Task: estimate the GGA-PBEsol result for cobalt disilicide in #225 (CaF2-type, [110] compression, all other stresses relaxed to zero).
Answer: compressive load per unit instantaneous area at 0.8% axial shortening 1.62 GPa, compressive load per unit instantaneous area at 2% axial shortening 3.69 GPa and compressive load per unit instantaneous area at 4% axial shortening 6.25 GPa

Q: What does GGA-PBEsol give for iridium in #225 (compressive loading in the [111] direction, uniaxial stress state)?
A: The compressive load per unit instantaneous area at 0.8% axial shortening is 5.62 GPa, the compressive load per unit instantaneous area at 2% axial shortening is 14.6 GPa, the compressive load per unit instantaneous area at 4% axial shortening is 30.9 GPa, the compressive load per unit instantaneous area at 6% axial shortening is 48.5 GPa and the compressive load per unit instantaneous area at 8% axial shortening is 67.3 GPa.

Task: estimate the r²SCAN result for lithium metatantalate in #161 (LiNbO₃ structure, under uniaxial compressive stress along [0001]) (remark: past the first instability in r2SCAN).
Answer: compressive load per unit instantaneous area at 14% axial shortening 33.3 GPa, compressive load per unit instantaneous area at 16% axial shortening 38.2 GPa, compressive load per unit instantaneous area at 18% axial shortening 42.9 GPa, compressive load per unit instantaneous area at 20% axial shortening 47.5 GPa, compressive load per unit instantaneous area at 22% axial shortening 51.7 GPa and compressive load per unit instantaneous area at 24% axial shortening 55.3 GPa

Q: What does r²SCAN give for moly disilicide in #139 (C11b structure, uniaxial compression along [001], all other stress components relaxed)?
A: The compressive load per unit instantaneous area at 12% axial shortening is 92.1 GPa, the compressive load per unit instantaneous area at 14% axial shortening is 110.8 GPa and the compressive load per unit instantaneous area at 16% axial shortening is 129.0 GPa.

Task: estimate the GGA-PBEsol result for tungsten silicide in #139 (C11b structure, uniaxial compression along [100], all other stress components relaxed) (remark: past the first instability in r2SCAN).
Answer: compressive load per unit instantaneous area at 16% axial shortening 11.5 GPa

Task: estimate the GGA-PBEsol result for tantalum(III) nitride in #187 (WC structure, under uniaxial compressive stress along [101̄0]).
Answer: compressive load per unit instantaneous area at 18% axial shortening 93.7 GPa

Task: estimate the RPBE result for elemental tantalum in #229 (compressive loading in the [110] direction, uniaxial stress state).
Answer: compressive load per unit instantaneous area at 10.9% axial shortening 12.4 GPa, compressive load per unit instantaneous area at 12% axial shortening 12.1 GPa and compressive load per unit instantaneous area at 14% axial shortening 8.55 GPa

Task: estimate the GGA-PBEsol result for aluminium in #225 (compressive loading in the [110] direction, uniaxial stress state).
Answer: compressive load per unit instantaneous area at 12% axial shortening 25.1 GPa